BaIr3Ge2 (P6/mmm, no. 191) | DFT-r2SCAN | Re(ε) at 633 nm -1.3 | dielectric loss factor ε″ at 633 nm wavelength 15
Nb12PtAu3 (Pmmm, no. 47) | DFT-r2SCAN | Re(ε) at 633 nm -6.4 | dielectric loss factor ε″ at 633 nm wavelength 32
Pd8GeBi2 (C2/m, no. 12) | DFT-r2SCAN | Re(ε) at 633 nm -6.0 | dielectric loss factor ε″ at 633 nm wavelength 19
Sc4Pd2AgGa (R-3m, no. 166) | DFT-r2SCAN | Re(ε) at 633 nm -2.1 | dielectric loss factor ε″ at 633 nm wavelength 7.5
Ti10In3Sb3 (P-62m, no. 189) | DFT-r2SCAN | Re(ε) at 633 nm -3.1 | dielectric loss factor ε″ at 633 nm wavelength 19
Sr2SnSi (Amm2, no. 38) | DFT-r2SCAN | Re(ε) at 633 nm 16 | dielectric loss factor ε″ at 633 nm wavelength 9.8
VCoNi2 (I-4m2) | DFT-r2SCAN | Re(ε) at 633 nm 1.1 | dielectric loss factor ε″ at 633 nm wavelength 44
Y8GaSe4S3 (R-3m, no. 166) | DFT-r2SCAN | Re(ε) at 633 nm -2.3 | dielectric loss factor ε″ at 633 nm wavelength 6.2
YSc2Au4In (R-3m, no. 166) | DFT-r2SCAN | Re(ε) at 633 nm -7.7 | dielectric loss factor ε″ at 633 nm wavelength 18
Cu2AgIn (Fm-3m, no. 225) | DFT-r2SCAN | Re(ε) at 633 nm -11 | dielectric loss factor ε″ at 633 nm wavelength 1.2
Sc3Ag2 (I4/mmm, no. 139) | DFT-r2SCAN | Re(ε) at 633 nm -1.6 | dielectric loss factor ε″ at 633 nm wavelength 13
Mg3Ag4Ga4 (C2/m, no. 12) | DFT-r2SCAN | Re(ε) at 633 nm -14 | dielectric loss factor ε″ at 633 nm wavelength 28